Calculated properties

Calculations on Y₃Ni₂MnAl₃ (P6̄2m, #189) ((0001) plane strained biaxially by -1.5%) with r2SCAN yield a magnetic moment of 0.4 μB per atom.

With PBEsol, we obtain for Ta₄IrCd₃ (Pmmm, #47) a Debye temperature from elastic constants of 266.0 K.

With HSE06, we obtain for CBr2Te4 (Pna21) (remark: doubtful: it includes the strain energy of another functional's geometry) a formation energy of 0.2 eV atom⁻¹.

With PBEsol, we obtain for RbRaF6 (P-3) (remark: doubtful: the cells may differ in a second way, such as a distortion that only some of them made, so their differences needn't come from the stated change) a near-Fermi-level density of states (DOS, window half-width ≈ 0.4 eV) of 1.119 states/eV per atom.

With HSE06+D3, we obtain for IF5 (Cmc21) (+1% biaxial strain in the (001) plane) a distance from F to its farthest first-shell neighbor of 1.913 angstrom and an ε⊥ (normal to the (001) plane) of -0.548 %.

With HSE06, we obtain for ordered Sr₅N₂Se₀.₅S₁.₅ (P1, #1) ((010) plane strained biaxially by -3%) an effective mass of electrons of 0.31 m0.

With HSE06, we obtain for K2NiF4-type Ca₂GeO₄ an absorption edge at α = 10 μm⁻¹ of 6.531 eV, an optical reflectivity at a wavelength of 589 nm of 8.626 %, a RI at 589 nm of 1.832, an imaginary refractive index (589 nm) of 0.000, a RI at 193 nm of 2.197 and an imaginary refractive index (193 nm) of 0.129.

With EAM (force field), we obtain for Co2Pt3Ni3 (Cm) a volume per atom of 12 Å³ per atom.

Calculations on C₁₂H₁₄N₄O₂ (P2₁/c, #14) (at 4.5 GPa) with rVV10 (remark: doubtful) yield a reciprocal of the direction-averaged inverse hole effective mass of 6.199 m0.

Calculations on Ir₄Al₅ (P1̄, #2) (keeping the Ag₄Al₅ lattice) with HSE12s+SOC yield a near-Fermi-level density of states (DOS, window half-width ≈ 0.2 eV) of 0.516 states/eV per atom.

Calculations on Ba₂LiIn₇ (P4̄m2, #115) with PBEsol (remark: doubtful) yield a near-Fermi-level density of states (DOS, window half-width ≈ 0.2 eV) of 0.363 states/eV per atom.

With B3LYP+SOC, we obtain for Ba4CdO5 (I4/m) (on the lattice of Ba4SrO5) a theoretical direct band gap of 3.597 eV.

With r2SCAN, we obtain for PuRu2 (Fd-3m) (remark: doubtful; without LO-TO splitting) an ω_max(Γ) of 266 cm⁻¹.

Calculations on C₁₂Cl₈N₄S₂ (C2/m, #12) (at 2 GPa) with HSE06+D3 yield a distance from N to its farthest first-shell neighbor of 1.446 angstrom and a relative volume variation of -13.04 %.

With PET-OMat-S (machine-learned potential), we obtain for Sc₂S₃ (Fddd, #70) (at 0.5 GPa) a volume per atom of 21 Å³ per atom.

With rev-vdW-DF2, we obtain for HfMo₂S₈ (P3̄m1, #164) a reciprocal of the direction-averaged inverse hole effective mass of 0.665 m0.